r2SCAN predicts that vacancy-mediated migration of vanadium in OsAl in Pm-3m (starting from V on Os's site and a vacancy of Os, whose lowest pair has V moved to Al's site) has a Bader charge on V at the saddle point of 1.11 e, a magnetic moment of V at the transition state of 0 μ_B, a relaxation volume at the saddle point of 5.8 Å3, a shortest V–Os separation in the transition-state geometry of 2.35 Å and a shortest V–Al separation in the transition-state geometry of 2.73 Å.